First-principles data

r2SCAN+rVV10 predicts that the 2D heterostructure BiOCl/PtTeSe has a binding energy per unit area of 12.5 meV/Å^2, a vertical distance between the layers of 3.39 angstrom and an interface dipole of -0.0711 eV.

r2SCAN+rVV10 gives the 2D heterostructure HfS2/WS2 a binding energy per unit area of 15.8 meV/Å^2, a vertical distance between the layers of 3.40 angstrom and an interface dipole of 0.0269 eV.

r2SCAN+rVV10 gives ZrS3 on In2Se3-tet a binding energy per unit area of 13.8 meV/Å^2, a vertical distance between the layers of 3.43 angstrom and an interface dipole of -0.000606 eV.

r2SCAN+rVV10 predicts that the 2D heterostructure HfSe2/Mo0.25W0.75S2 has a binding energy per unit area of 15.6 meV/Å^2, a vertical distance between the layers of 3.44 angstrom and an interface dipole of 0.0228 eV.

r2SCAN+rVV10 gives the 2D heterostructure SrFI/MoSi2N4 a binding energy per unit area of 13.3 meV/Å^2, a vertical distance between the layers of 3.58 angstrom and an interface dipole of 0.0403 eV.

r2SCAN+rVV10 predicts that the 2D heterostructure MoTeSe/Mo0.75W0.25Te2 has a binding energy per unit area of 17.5 meV/Å^2, a vertical distance between the layers of 3.68 angstrom and an interface dipole of 0.112 eV.

r2SCAN+rVV10 gives Cu2WS4 on WS2 a binding energy per unit area of 14.5 meV/Å^2, a vertical distance between the layers of 3.32 angstrom and an interface dipole of 0.00263 eV.

r2SCAN+rVV10 predicts that the 2D heterostructure Cu2WS4/BiOBr has a binding energy per unit area of 10.9 meV/Å^2, a vertical distance between the layers of 3.30 angstrom and an interface dipole of 0.0307 eV.

r2SCAN+rVV10 predicts that the 2D heterostructure InOBr/CdI2 has a binding energy per unit area of 8.90 meV/Å^2, a vertical distance between the layers of 3.65 angstrom and an interface dipole of 0.00416 eV.

r2SCAN+rVV10 predicts that the 2D heterostructure PtSeS/Mo0.25W0.75Se2 has a binding energy per unit area of 16.2 meV/Å^2, a vertical distance between the layers of 3.42 angstrom and an interface dipole of 0.151 eV.

r2SCAN+rVV10 gives the 2D heterostructure In2Se3-tet/Mo0.5W0.5Te2 a binding energy per unit area of 14.5 meV/Å^2, a vertical distance between the layers of 3.67 angstrom and an interface dipole of 0.0357 eV.

r2SCAN+rVV10 predicts that the 2D heterostructure PbI2/WSTe has a binding energy per unit area of 12.1 meV/Å^2, a vertical distance between the layers of 3.84 angstrom and an interface dipole of -0.00506 eV.